{"compound": "monoclinic HfO2", "system": "Nb-Lu pair (Nb_Hf–Lu_Hf)", "method": "HSE06", "binding energy (positive if they attract) (Lu_Hf(0) + Nb_Hf(+1) → Lu_Hf–Nb_Hf(+1)) [eV]": 0.12, "binding energy (positive if they attract) (Lu_Hf(-1) + Nb_Hf(+1) → Lu_Hf–Nb_Hf(0)) [eV]": 0.33, "binding energy (positive if they attract) (Lu_Hf(-1) + Nb_Hf(0) → Lu_Hf–Nb_Hf(-1)) [eV]": 0.06, "binding energy (positive if they attract) (Lu_Hf(-1) + Nb_Hf(-1) → Lu_Hf–Nb_Hf(-2)) [eV]": -0.18}